XeF2 on a (2×1)-O overlayer at threefold hollows on W(110), θ_O = 1/2 ML, coverage 0.88 per nm², reacted: split into Xe (unbound) and 2 × F (on W), 2 Xe-F bonds opened | vdW-DF2 | shortest bond from adsorbate F to surface W: 2.17 Å